DFT results

compound  functional  result
Σ = 11 (332) boundary in molybdenum containing a monovacancy at its most spacious host site  r²SCAN (our DFT code, on a learned potential's structure, mesh ang: 32)  segregation energy per defect -3.06 eV
Σ17(530) copper grain boundary with sulfur replacing the host atom at the compact site  HSE06 (VASP, on a learned potential's structure, coarse mesh)  segregation energy per defect -1.23 eV; boundary energy 0.28 J/m²
Mo Σ13(134) GB with interstitial O at site 1  r²SCAN  segregation energy per defect -2.40 eV; boundary energy 0.44 J/m²; excess volume 0.429 Å; specific resistance 1.057 fΩ m²
a (10-11) grain boundary in Ru with O for its tight atom  PET-MAD (a learned potential)  segregation energy per defect -1.16 eV; boundary energy -1.01 J/m²; excess volume 0.687 Å
(10-12) grain boundary in ruthenium with sulfur replacing the host atom at the compressed site  r²SCAN (our DFT code, on a learned potential's structure, mesh ang: 32)  segregation energy per defect -1.72 eV
Ru(10-11) GB with C_i at site 3  r²SCAN (our DFT code, on a learned potential's structure, mesh ang: 32)  segregation energy per defect -0.59 eV
ruthenium (21-30) grain boundary containing interstitial oxygen (site 1) and interstitial carbon (site 2)  r²SCAN (our DFT code, on a learned potential's structure, mesh ang: 32)  segregation energy per defect -1.55 eV; boundary energy 0.33 J/m²
Σ3(112) Mo bicrystal with C inserted at grain-boundary interstitial site 1 (2× supercell)  r²SCAN (VASP, on a learned potential's structure, cutoff ev: 450, mesh ang: 32, semicore: True)  segregation energy per defect -1.52 eV
6-fold supercell of a Σ = 3 (111) boundary in copper (form II) with carbon occupying interstice 1  r²SCAN  segregation energy per defect -0.301 eV; boundary energy -0.0585 J/m²; excess volume 0.116 Å; specific resistance 0.433 fΩ m²
Σ27(552) CSL boundary in molybdenum with an interstitial S atom in void 1  r²SCAN (VASP, on a learned potential's structure, cutoff ev: 450, mesh ang: 32, semicore: True)  segregation energy per defect -2.67 eV; boundary energy 1.09 J/m²
a Σ9(114) grain boundary in W with Si in hole 1 and C in hole 3  PET-MAD (a learned potential)  segregation energy per defect -1.75 eV; boundary energy -0.23 J/m²; excess volume 0.874 Å
a Σ3(112) grain boundary in W with C in hole 1  r²SCAN (our DFT code, on a learned potential's structure, mesh ang: 32)  segregation energy per defect -1.72 eV; boundary energy -1.38 J/m²
Σ11(113) grain boundary in Ir with substitutional Si at the loose site  r²SCAN (our DFT code, on a learned potential's structure, mesh ang: 24)  segregation energy per defect -0.28 eV
structure II of the Σ3(111) boundary in W containing a monovacancy on the tight site  r²SCAN (our DFT code, on a learned potential's structure, grain ang: 15, mesh ang: 32, relaxed ang: 10)  segregation energy per defect -4.21 eV
a Σ5(310) grain boundary in Cu with O in hole 1 and O in hole 2 and O in hole 3  r²SCAN (VASP, on a learned potential's structure, coarse mesh)  segregation energy per defect -1.20 eV
Σ3 (112) twin boundary in tungsten with silicon replacing the host atom at the spacious site  r²SCAN (our DFT code, on a learned potential's structure, mesh ang: 24)  segregation energy per defect -0.23 eV
Σ13(134) boundary in molybdenum with oxygen occupying interstice 3, the host atom at the loose site replaced by carbon and the one at the tight site removed  PET-MAD (a learned potential, relaxed ang: 5.5)  segregation energy per defect -1.41 eV; boundary energy 0.71 J/m²; excess volume 1.10 Å
a Σ9(114) grain boundary in W with O in hole 1, in a 2-fold cell  r²SCAN (VASP, on a learned potential's structure, cutoff ev: 450, mesh ang: 32, semicore: True)  segregation energy per defect -2.60 eV; boundary energy 1.67 J/m²
a Σ11(332) grain boundary in Cu with C in hole 1 and O for its roomy atom  r²SCAN  segregation energy per defect -0.88 eV; boundary energy -0.15 J/m²; excess volume 0.855 Å; specific resistance 0.563 fΩ m²
H-decorated Σ11(113) Rh GB (interstitial positions 1 and 2 occupied)  LDA (Quantum ESPRESSO, on a learned potential's structure, mesh ang: 45)  segregation energy per defect -0.14 eV; boundary energy 0.2 J/m²
Σ = 19 (331) grain boundary in Ir with N inserted into cavity 1  r²SCAN  segregation energy per defect -1.33 eV; boundary energy 0.11 J/m²; excess volume 0.815 Å; specific resistance 0.763 fΩ m²